## NbSSe (R3m)
optB88-vdW results
mean atomic volume: 21 Å³/atom